{"compound": "Y3Sc2Al2N7", "space_group": "R-3m", "system": "Lu-for-Y substitution (site 2 of 2), 1 out of 9", "method": "DFT-HSE06", "remark": "doubtful: the cell isn't fully relaxed", "theoretical largest gap near E_F [eV]": 1.103, "theoretical gap between the highest occupied and lowest unoccupied levels [eV]": 1.103}
{"compound": "Ti4AlSiC2(11-20)", "space_group": "P-6m2", "system": "film 7.6 angstroms in thickness", "method": "DFT-HSE06", "DOS within ~0.2 eV of E_F [states/eV per atom]": 0.364}
{"compound": "MgPtAgGa", "space_group": "F-43m", "method": "PET-OMAD-S (machine-learned potential)", "lowest optical phonon frequency at Γ (imaginary shown as negative) [cm^-1]": 82.65}
{"compound": "Na2PtTe2", "space_group": "Cmc21", "system": "(100) surface, 7.8 Å film", "method": "DFT-r2SCAN", "surface formation energy [J/m²]": 0.6}
{"compound": "Pt2Pd3Cu(1 1 0)", "space_group": "P4/mmm", "system": "film 5.8 angstroms in thickness", "method": "r2SCAN+SOC", "work function [eV]": 5.2}
{"compound": "HfGaAl(1 0 0)", "space_group": "P4/nmm", "system": "film 9.6 angstroms in thickness", "method": "DFT-PBEsol", "DOS within ~0.2 eV of E_F [states/eV per atom]": 0.595}
{"compound": "CuZnF5", "space_group": "C2/c", "system": "O-for-F substitution (site 1 of 3), 1 out of 20", "method": "DFT (LDA)", "remark": "not the ground state; doubtful: it includes the strain energy of another functional's geometry", "ΔE_sub [eV]": 2.8}
{"compound": "Ta5Ru3", "space_group": "P4/mmm", "system": "(110) surface, 6.7 Å film", "method": "DFT-PBEsol", "surface formation energy [J/m²]": 2.7}
{"compound": "TiPd5Sb", "space_group": "P4/mmm", "system": "neutral antisite Pd on the Sb sublattice, relative to the pure elements, supercell of 28 atoms", "method": "DFT-r2SCAN", "formation enthalpy [eV]": 0.5}
{"compound": "MnCo2Al3", "space_group": "P4/mmm", "system": "neutral antisite Al on the Mn sublattice, 24-site supercell", "method": "DFT-HSE06", "DOS within ~0.4 eV of E_F [states/eV per atom]": 0.270, "spin polarization around the Fermi energy [%]": -10.78, "net spin magnetic moment per cell [Bohr magnetons]": 15.86, "maximum local spin moment [Bohr magnetons]": 3.571}
{"compound": "NbW3MoC5", "space_group": "P3m1", "method": "DFT-r2SCAN", "DOS within ~0.4 eV of E_F [states/eV per atom]": 0.288}
{"compound": "TiTa2Te4(1 1 0)", "space_group": "C2/m", "system": "film 10.4 angstroms in thickness", "method": "PBEsol+DMFT", "theoretical energy gap [eV]": 0.0}
{"compound": "InGa6As4Sb3", "space_group": "P1", "system": "neutral Sb-site vacancy (site 1 of 3), relative to the pure elements, supercell of 28 atoms", "method": "PET-OMat-S+D3(BJ) (machine-learned potential)", "formation enthalpy [eV]": 2.3}
{"compound": "Ba2MgBi2", "space_group": "Cmc21", "method": "DFT-PBEsol", "formation energy from the elements [eV atom⁻¹]": -0.9}
{"compound": "ZrTi4Co(1 1 0)", "space_group": "P4/mmm", "system": "film 8.3 angstroms in thickness", "method": "EAM (force field)", "surface formation energy [J/m²]": 1.5}
{"compound": "SrGeSe3(0 0 1)", "space_group": "C2/m", "system": "film 18.8 angstroms in thickness", "method": "DFT-HSE06", "ionization potential (IP) [eV]": 5.5}
{"compound": "Mg6PtAg2(10-11)", "space_group": "P-3m1", "system": "film 3.7 angstroms in thickness", "method": "DFT-PBEsol", "surface formation energy [J/m²]": 1.0}
{"compound": "Mg2Zr2Zn", "space_group": "I4/mmm", "method": "DFT-PBEsol", "cell volume per atom [Å³/atom]": 20}
{"compound": "Y3CuZn2(1 0 1)", "space_group": "P4/mmm", "system": "film 6.6 angstroms in thickness", "method": "r2SCAN+D3(BJ)-ATM", "surface formation energy [J/m²]": 1.5}
{"compound": "Al5Se8(0 0 1)", "space_group": "F-43m", "system": "film 5.2 angstroms in thickness", "method": "DFT-PBEsol", "DOS within ~0.2 eV of E_F [states/eV per atom]": 0.396}
{"compound": "Au2Ga2Sb", "space_group": "P63/mmc", "method": "DFT-r2SCAN", "formation energy from the elements [eV atom⁻¹]": -0.1}
{"compound": "Sc5Ru4Rh", "space_group": "P4/mmm", "system": "(101) surface, 9.3 Å film", "method": "DFT-HSE06", "remark": "doubtful: it includes the strain energy of another functional's geometry", "surface formation energy [J/m²]": 2.4}
{"compound": "InGa6Sb7", "space_group": "P1", "method": "DFT-HSE06", "theoretical largest gap near E_F [eV]": 0.722, "theoretical gap between the highest occupied and lowest unoccupied levels [eV]": 0.722}
{"compound": "IrCu3", "space_group": "P63/mmc", "system": "neutral Ir vacancy, 24-atom cell, Cu-rich", "method": "DFT-HSE06", "remark": "doubtful: it includes the strain energy of another functional's geometry", "formation enthalpy [eV]": 0.6}